Computed values

With DFT-r2SCAN, we obtain for Au3Mg2Ba (Cmcm, orthorhombic) a plasma frequency of 3.56 eV, a rms Fermi velocity of 5.35 ×10⁵ m/s, a resistivity times mean free path of 22.8 ×10⁻¹⁶ Ω m², a lowest plasma frequency of 3.19 eV, a highest plasma frequency of 3.86 eV and a resistivity times mean free path along best axis of 20.8 ×10⁻¹⁶ Ω m².
Calculations on Ga2Ni4ScLa (P-6m2, hexagonal) with DFT-r2SCAN (remark: metallic, and in good metals electrons carry most of the heat) yield a bulk over shear modulus of 2.85, a longitudinal sound speed of 4.58 km/s, a transverse sound speed of 2.24 km/s, a mean sound speed of 2.52 km/s, a Debye temperature of 296 K and a minimum lattice thermal conductivity of 0.79 W/(m K).
Calculations on Pt9PdTi2 (P4/mmm, tetragonal) with DFT-r2SCAN yield a states at the Fermi level of 0.76 per eV per atom.
With r²SCAN+rVV10, we obtain for NpAc3Na4S8 (R-3m, rhombohedral) a magnetic moment of 0.25 μB per atom.
Calculations on BiCsN (C2/m, monoclinic) with r²SCAN+rVV10 yield a reflectance (450 nm) of 25 %, a reflectance (550 nm) of 26 %, a reflectance (633 nm) of 29 % and a reflectance (650 nm) of 30 %.
Calculations on In2Rh3Mn (P-3m1, trigonal) with DFT-r2SCAN yield a mean Bader basin volume (Mn) of 11.1 Å³, a mean Bader basin volume (Rh) of 17.9 Å³ and a mean Bader basin volume (In) of 14.6 Å³.
Calculations on Mo2Hf (Fd-3m, cubic) with DFT-r2SCAN yield a states at Fermi level with spin-orbit coupling of 0.47 per eV per atom.
Calculations on Pt2Rh5Ru (I4/mmm, tetragonal) with DFT-r2SCAN yield a calculated band gap with spin-orbit coupling of 0.00 eV.
Calculations on SnCrKO4 (Pm, monoclinic) with r²SCAN+U yield a field gradient Vzz (K) of -4.36 ×10²¹ V/m², a field gradient's asymmetry (K) of 0.50, a quadrupole coupling size (K) of 6.36 MHz, a highest NQR line (K) of 3.31 MHz, a field gradient Vzz (Cr) of 1.68 ×10²¹ V/m² and a field gradient's asymmetry (Cr) of 0.21.
With r²SCAN+U+rVV10, we obtain for RbTl2TiBr6 (P-1) an other spins edge below the valence band top of 0.94 eV and an other spins edge above the conduction band bottom of 0.65 eV.
With DFT-r2SCAN, we obtain for AlZnPd6 (Cmmm, orthorhombic) a nearest neighbours (Pd–Al) of 2.52 Å and a nearest neighbours (Pd–Zn) of 2.54 Å.
With DFT-r2SCAN, we obtain for Sn2NiMgLa (P4/nmm, tetragonal) a shear modulus of 40.9 GPa, a Young's modulus of 103 GPa, a Poisson ratio of 0.26, a density of 6.59 g/cm³, a hydrostatic bulk modulus of 73.0 GPa and a universal anisotropy index of 0.27.